Calculated properties

Task: estimate the DFT-PBEsol result for the band of the Ga-O stretch of O bonded to Ga and Zn (mixed with the motion of the slab's own bonds; Zn-O stretch of O bonded to Ga and Zn; one mode per cell) at the reacting site after the step O-H* + O-ZnEt* → (O)2Zn* + C2H6 (earlier: ZnEt2 binds at O-H and loses Et as C2H6) on amorphous InGaZnO$_{4}$ with a surface OH density of 6.9 nm⁻² (simulation cell of 1.2 nm²) (remark: not checked against measurements; one small patch, and a learned potential made the glass; the product may have lower forms).
Answer: infrared intensity (per cell, field normal to the surface) 21 km/mol

Task: estimate the rev-vdW-DF2 result for the band of the Si-H stretch of SiH bonded to three Si (4 modes per cell) beside the reacting site before the step GeCl4(g) → GeCl3* + Cl* (at two bonded surface atoms (bare Si and bare Si)) on Si(110) covered with hydrogen except at the reacting site (simulation cell of 1.3 nm²) (remark: not checked against measurements).
Answer: infrared intensity (per cell, field normal to the surface) 38 km/mol

Task: estimate the r2SCAN+rVV10 result for the band of the Si-C stretch of CH3 bonded to Si (one mode per cell) at the reacting site after the step SiMe3(NMe2) → SiMe3* + NMe2* on clean (110) surface of tungsten (simulation cell of 1.1 nm²) (remark: not checked against measurements; the product may have lower forms).
Answer: infrared intensity (per cell, field normal to the surface) 1.6 km/mol

Task: estimate the rev-vdW-DF2 result for the band of the Si-Cl stretch of Cl bonded to Si (one mode per cell) at the reacting site after the step O-H* + SiMe3Cl → O-SiMe2Cl* + CH4 on amorphous SiO$_{2}$ with a surface OH density of 4.1 nm⁻² (simulation cell of 1.5 nm²) (remark: not checked against measurements; one small patch, and a learned potential made the glass; the product may have lower forms; less sure, as it couples to atoms that were held).
Answer: infrared intensity (per cell, field normal to the surface) 2.9 km/mol

Task: estimate the r2SCAN+rVV10 result for the band of the umbrella of CH3 bonded to Si (3 modes per cell) at the reacting site after the step O-H* + SiMe3(NMe2) → O-SiMe3* + HNMe2 on TiN(111):O (full layer at next-N sites) with H on 1 in 3 O (simulation cell of 0.9 nm²) (remark: not checked against measurements; an idealized termination; the product may have lower forms).
Answer: infrared intensity (per cell, field normal to the surface) 24 km/mol

Q: What does r2SCAN+rVV10 give for the band of the rock of NH2 bonded to Si (the lower in wavenumber of 2 such; one mode per cell) at the reacting site after the step N-MoF5* + N2H4 → N-MoF4(NHNH2)* + HF (earlier: MoF6 binds at N-H and loses F as HF; one surface proton had also moved) on (0001)-oriented β-Si$_{3}$N$_{4}$ with 6.0 NH$_{2}$ and 6.0 NH surface species per nm² (simulation cell of 1.5 nm²) (remark: not checked against measurements; the product may have lower forms)?
A: The infrared intensity (per cell, field normal to the surface) is 0.4 km/mol.

Q: What does rev-vdW-DF2 give for the band of the rock of CH3 bonded to Si (mixed with the antisymmetric Si-C stretch of CH3 bonded to Si; the 3rd highest in wavenumber of 3 such; 2 modes per cell) at the reacting site after the step O-H* + SiMe3(NMe2) → O-SiMe3* + HNMe2 on hydroxylated bixbyite In$_{2}$O$_{3}$(111) surface with 3.4 bridging OH/nm² (simulation cell of 1.8 nm²) (remark: not checked against measurements; the product may have lower forms)?
A: The infrared intensity (per cell, field normal to the surface) is 0.6 km/mol.

Q: What does DFT-PBEsol give for the band of the umbrella of CH3 bonded to In (one mode per cell) at the reacting site after the step InMe3 → InMe2* + Me* on clean (110) surface of molybdenum (simulation cell of 1.1 nm²) (remark: not checked against measurements; the product may have lower forms)?
A: The infrared intensity (per cell, field normal to the surface) is 0.1 km/mol.

Task: estimate the DFT-PBEsol result for the band of the Ge-Si stretch of SiH2 bonded to Ge and Si (one mode per cell) at the reacting site after the step Si2H6(g) → Si2H5* + H* (at neighbouring atoms of two dimers in one row (bare Ge and bare Ge)) on germanium (001) (clean, 2x1 reconstruction) (simulation cell of 2.6 nm²) (remark: not checked against measurements; the product may have lower forms).
Answer: infrared intensity (per cell, field normal to the surface) 0.2 km/mol

Q: What does r2SCAN+rVV10 give for the band of the antisymmetric N-C stretch of CH3 bonded to N (the higher in wavenumber of 2 such; 2 modes per cell) at the reacting site after the step N-H* + Hf(NMe2)4 → N-Hf(NMe2)3* + HNMe2 on AlN(10$\bar{1}$0) passivated with one NH$_{2}$ group on every outermost Al and one H atom on every outermost N (simulation cell of 0.9 nm²) (remark: not checked against measurements; noisy force constants; the product may have lower forms)?
A: The infrared intensity (per cell, field normal to the surface) is 17 km/mol.

Task: estimate the rev-vdW-DF2 result for the band of the Ga-H stretch of GaH bonded to three N (2 modes per cell) at the reacting site before the step H* + H* → H2(g) (at two neighbouring top atoms (Ga-H and Ga-H); with H on three top atoms in four) on H-covered Al0.25Ga0.75N(0001) (simulation cell of 1.0 nm²) (remark: not checked against measurements).
Answer: infrared intensity (per cell, field normal to the surface) 44 km/mol

Q: What does rev-vdW-DF2 give for the band of the umbrella of CH3 bonded to Al and Rh (one mode per cell) at the reacting site after the step AlMe3 → AlMe2* + Me* on clean (111) surface of rhodium (simulation cell of 1.0 nm²) (remark: not checked against measurements; the product may have lower forms)?
A: The infrared intensity (per cell, field normal to the surface) is 0.6 km/mol.

Task: estimate the DFT-PBEsol result for the band of the rock of CH3 bonded to Si (mixed with the bend of OH bonded to two Al; the highest in wavenumber of 3 such; 3 modes per cell) at the reacting site before the step O-SiMe3* + TiCl4 → O-TiCl3* + SiMe3Cl (earlier: SiMe3(NMe2) binds at O-H and loses NMe2 as HNMe2) on hydroxylated (0001) surface of α-Al$_{2}$O$_{3}$ at a bridging OH coverage of 15.3 nm⁻² (simulation cell of 1.4 nm²) (remark: not checked against measurements; rough, from few k-points).
Answer: infrared intensity (per cell, summed over both in-plane directions) 230 km/mol

Task: estimate the rev-vdW-DF2 result for the band of the C-H stretch of CH bonded to two C and Ru (5 modes per cell) at the reacting site after the step RuCp2 → Ru(C5H5)* + C5H5* on clean (111) surface of aluminum (simulation cell of 1.1 nm²) (remark: not checked against measurements; the product may have lower forms).
Answer: infrared intensity (per cell, field normal to the surface) 2.4 km/mol

Q: What does r2SCAN+rVV10 give for the band of the bend of OH bonded to two Hf (mixed with the symmetric Hf-O stretch of OH bonded to two Hf; antisymmetric Hf-O stretch of O bonded to four Hf; the 7th highest in wavenumber of 7 such; one mode per cell) at the reacting site before the step O-H* + O-Hf(OH)3* → (O)2Hf(OH)2* + H2O (earlier: HfCl4 binds at O-H and loses Cl as HCl, then H2O replaces the grafted group's Cl with OH, releasing HCl (three times)) on hydroxylated monoclinic HfO2(-111), with 2.3 terminal OH and 2.3 bridging OH per nm² (1.3 nm² cell) (remark: not checked against measurements; less sure, as it couples to atoms that were held)?
A: The infrared intensity (per cell, field normal to the surface) is 0.6 km/mol.

Task: estimate the r2SCAN+rVV10 result for the band of the antisymmetric C-H stretch of CH3 bonded to Al (2 modes per cell) at the reacting site after the step AlMe2(OiPr) → AlMe(OiPr)* + Me* on clean (0001) surface of ruthenium (simulation cell of 1.0 nm²) (remark: not checked against measurements; the product may have lower forms).
Answer: infrared intensity (per cell, field normal to the surface) 1.8 km/mol

Q: What does rev-vdW-DF2 give for the band of the rock of CH3 bonded to N (the lower in wavenumber of 2 such; 3 modes per cell) at the reacting site after the step SiMe3(NMe2) → SiMe3* + NMe2* on clean InP(110) (simulation cell of 1.5 nm²) (remark: not checked against measurements; the product may have lower forms)?
A: The infrared intensity (per cell, field normal to the surface) is 0.4 km/mol.

Task: estimate the DFT-PBEsol result for the band of the wag of SH2 bonded to Zn (the lower in wavenumber of 2 such; 2 modes per cell) at the reacting site before the step S-H* + SiMe3(NMe2) → S-SiMe3* + HNMe2 on zinc-blende ZnS(110), with one H2S for each top Zn, a third of them split into SH and H (1.2 nm² cell) (remark: not checked against measurements).
Answer: infrared intensity (per cell, field normal to the surface) 1.1 km/mol

Q: What does rev-vdW-DF2 give for the band of the skeletal bend at CH bonded to two C, Ir and Pt (mixed with the skeletal bend at CH bonded to two C and Pt; the lower in wavenumber of 2 such; one mode per cell) at the reacting site after the step Pt(MeCp)Me3 → C9H15Pt* + H* (Pt(MeCp)Me3 dissociates at a C-H bond of the ring's methyl) on clean (111) surface of iridium (simulation cell of 1.0 nm²) (remark: not checked against measurements; the product may have lower forms)?
A: The infrared intensity (per cell, field normal to the surface) is 0.0 km/mol.

Q: What does DFT-PBEsol give for the band of the Zr-O stretch of O bonded to Mo and Zr (one mode per cell) at the reacting site after the step O-H* + MoO2Cl2 → O-MoO2Cl* + HCl on hydroxylated m-ZrO$_{2}$(001) (7.5 μ-OH per nm²) (simulation cell of 1.1 nm²) (remark: not checked against measurements; the product may have lower forms; less sure, as it couples to atoms that were held; rough, from few k-points)?
A: The infrared intensity (per cell, summed over both in-plane directions) is 7.0 km/mol.

Task: estimate the DFT-PBEsol result for the band of the symmetric Mo-O stretch of O bonded to Ga and Mo (mixed with the Ga-O stretch of O bonded to Ga and Mo; one mode per cell) at the reacting site after the step MoO2Cl2 → MoO2Cl* + Cl* on bare (010)-oriented β-Ga$_{2}$O$_{3}$ surface (simulation cell of 1.4 nm²) (remark: not checked against measurements; other bonds also changed, which the equation doesn't show; the product may have lower forms).
Answer: infrared intensity (per cell, field normal to the surface) 52 km/mol

Task: estimate the r2SCAN+rVV10 result for the band of the antisymmetric C-H stretch of CH3 bonded to Si (the highest in wavenumber of 3 such; 2 modes per cell) at the reacting site after the step SiMe3(NMe2) → SiMe3* + NMe2* on clean GaN(10$\bar{1}$0) (simulation cell of 1.0 nm²) (remark: not checked against measurements; the product may have lower forms).
Answer: infrared intensity (per cell, field normal to the surface) 0.0 km/mol